Calculated properties

Within rev-vdW-DF2, CH2CC adsorbed on Al/Cu-terminated θ-CuAl2(101) is found to have a nearest surface Al distance from adsorbate C of 2.00 Å, a nearest surface Cu distance from adsorbate C of 2.21 Å, a longest C–C bond in the adsorbed species of 1.45 Å and a d_max(C-H) within the adsorbate of 1.10 Å.

Within rev-vdW-DF2, cyclo[C(CH2)CHCCHCH] adsorbed on Al-terminated D023-ZrAl3(110) is found to have a nearest surface Al distance from adsorbate C of 1.97 Å, a nearest surface Zr distance from adsorbate C of 2.60 Å and a longest C–C bond in the adsorbed species of 1.48 Å.

Within rev-vdW-DF2, CH2CN(ads) on (Al,Co)-terminated CoAl(110) with preadsorbed Al (14.3 nm⁻²) (supercell area of 0.91 nm²) is found to have a nearest surface Al distance from adsorbate C of 2.15 Å, a nearest surface Al distance from adsorbate N of 1.99 Å, a r(C–H) within the adsorbate of 1.10 Å, a r(C–C) within the adsorbate of 1.39 Å and a r(C–N) within the adsorbate of 1.18 Å.